DFT results

HSEsol gives the (100) face of MgRb2Cl2Br2 (I4/mmm) (7.5 Å film) a calculated E_gap of 4.7 eV.

HSE03 predicts that the (11-20) face of Al5CuNi2 (R3m) (6.9 Å film) has a calculated E_gap of 0.0 eV.

DFT-HSE06 gives the (311) face of InPd3 (Pm-3m) (4.8 Å film) a calculated E_gap of 0.0 eV.

TM predicts that a (100) film of Mg2TaN3 (about 10 Å thick ({11-20} on the underlying hexagonal axes), with Ca for the outermost Mg) has a calculated E_gap of 1.8 eV.

DFT-PBEsol predicts that the (10-10) face of ZnTi6Te2 (P-62m) (12.2 Å film) has a calculated E_gap of 0.0 eV.

DFT-PBEsol gives CoAl3 (P63/mmc) a calculated E_gap of 0.0 eV.

DFT-HSE06 gives the (11-20) surface of YScCS (R3m) (8.9 Å film) a calculated E_gap of 0.6 eV.

DFT-PBEsol predicts that the (100) surface of Sc2Zn2Al (P4/mbm) (6.7 Å film) has a calculated E_gap of 0.0 eV.

DFT-HSE06 predicts that the (010) face of InCu3Ag2 (Cm) (9.1 Å film) has a calculated E_gap of 0.0 eV.

DFT-r2SCAN predicts that ordered NaSn0.5Ge0.5F2Br (Pm) has a calculated E_gap of 3.7 eV.

HISS gives the (110) face of Sn2Au3Sr (C2/m) (9.2 Å film) a calculated E_gap of 0.0 eV.

DFT-PBEsol predicts that Ga3Cu3S2O4 (P-1) has a calculated E_gap of 1.2 eV.

DFT-r2SCAN predicts that the (001) surface of Rb2CdO2 (Pbcn) (9.4 Å film) has a calculated E_gap of 1.7 eV.

DFT-HSE06 gives CdZn2SSe2 (Cm) a calculated E_gap of 2.2 eV.

DFT-HSE06 gives the (010) face of Hg2MgSSe2 (Cmc2_1) (7.3 Å film) a calculated E_gap of 2.0 eV.

DFT-r2SCAN gives the (10-10) face of Al2GaScO6 (P-3m1) (10.9 Å film) a calculated E_gap of 3.0 eV.

DFT-HSE06 predicts that the (110) surface of YSc2Ir3 (P4/mmm) (4.6 Å film) has a calculated E_gap of 0.0 eV.

DFT-PBEsol predicts that the (010) face of ordered Cd0.5Zn0.5Se0.5Te0.5 (Cc) (8.6 Å film) has a calculated E_gap of 1.6 eV.

DFT-HSE06 gives NiPtAg3Fe5 (Pmm2) a calculated E_gap of 0.0 eV.

HSEsol gives the (100) face of Al5InAs6 (C2) (18.3 Å film) a calculated E_gap of 1.6 eV.

DFT-HSE06 gives the (010) face of WAs2 (C2/m) (9.9 Å film) a calculated E_gap of 0.0 eV.

LAK gives the (101) surface of ZrGeO4 (I41/a) (13.3 Å film) a calculated E_gap of 4.2 eV.

HSEsol+SOC predicts that the (110) face of Al5Ni2Pt2Ru (P4mm) (4.2 Å film) has a calculated E_gap of 0.0 eV.

DFT-HSE06 gives Ni2PdPtFe6 (P4mm) a calculated E_gap of 0.0 eV.